{"compound": "tin selenohypodiphosphate", "space_group": "P2_1/c", "method": "r²SCAN+rVV10", "electron effective mass for density of states calculations [m_e]": 1.4, "effective conduction band density of states (300 K) [cm⁻³]": 4.2e+19, "energy distance from the lowest conduction band to the next [eV]": 0.43, "mh* [m_e]": 0.81, "mh* (DOS) [m_e]": 1.7, "effective density of states in the valence band at 300 K [cm⁻³]": 5.7e+19}
{"compound": "tetragonal SrCuO2", "method": "DFT (r2SCAN)", "electron effective mass for density of states calculations [m_e]": 1.7, "effective conduction band density of states (300 K) [cm⁻³]": 5.8e+19, "energy offset of the next same-spin conduction band [eV]": 3.94, "mh* [m_e]": 0.47, "mh* (DOS) [m_e]": 3.7, "effective density of states in the valence band at 300 K [cm⁻³]": 1.8e+20}
{"compound": "zinc oxide", "space_group": "R3m", "lab value": "ZnO (P63mc): hole mass = 0.59 m_e (overall value)", "method": "DFT (r2SCAN)", "electron effective mass for density of states calculations [m_e]": 0.19, "effective conduction band density of states (300 K) [cm⁻³]": 2.1e+18, "energy distance from the lowest conduction band to the next [eV]": 3.25, "mh* [m_e]": 1.9, "mh* (DOS) [m_e]": 3.0, "effective density of states in the valence band at 300 K [cm⁻³]": 1.3e+20}
{"compound": "half-Heusler LiMgBi", "method": "r²SCAN+rVV10", "electron effective mass for density of states calculations [m_e]": 0.082, "effective conduction band density of states (300 K) [cm⁻³]": 5.9e+17, "energy distance from the lowest conduction band to the next [eV]": 2.35, "mh* [m_e]": 0.40, "mh* (DOS) [m_e]": 1.6, "effective density of states in the valence band at 300 K [cm⁻³]": 5.1e+19}
{"compound": "K2CaMgAs2", "space_group": "P-4m2", "method": "r²SCAN+rVV10", "electron effective mass for density of states calculations [m_e]": 0.20, "effective conduction band density of states (300 K) [cm⁻³]": 2.3e+18, "energy distance from the lowest conduction band to the next [eV]": 1.01, "mh* [m_e]": 2.7, "mh* (DOS) [m_e]": 12, "effective density of states in the valence band at 300 K [cm⁻³]": 1e+21}
{"compound": "Na2Ga2O2SeS", "space_group": "Pm", "method": "DFT (r2SCAN)", "electron effective mass for density of states calculations [m_e]": 0.29, "effective conduction band density of states (300 K) [cm⁻³]": 3.9e+18, "energy distance from the lowest conduction band to the next [eV]": 1.74, "mh* [m_e]": 0.74, "mh* (DOS) [m_e]": 2.1, "effective density of states in the valence band at 300 K [cm⁻³]": 7.8e+19}
{"compound": "KFeVS3", "space_group": "P2_1/m", "method": "DFT (r2SCAN)", "electron effective mass for density of states calculations [m_e]": 7.6, "effective conduction band density of states (300 K) [cm⁻³]": 5.3e+20, "energy offset of the next same-spin conduction band [eV]": 0.00, "mh* [m_e]": 2.2, "mh* (DOS) [m_e]": 3.6, "effective density of states in the valence band at 300 K [cm⁻³]": 1.7e+20}
{"compound": "NaTl2Rh3F12", "space_group": "R-3m", "method": "DFT (r2SCAN)", "electron effective mass for density of states calculations [m_e]": 9.2, "effective conduction band density of states (300 K) [cm⁻³]": 7e+20, "energy distance from the lowest conduction band to the next [eV]": 0.00, "mh* [m_e]": 8.3, "mh* (DOS) [m_e]": 15, "effective density of states in the valence band at 300 K [cm⁻³]": 1.4e+21}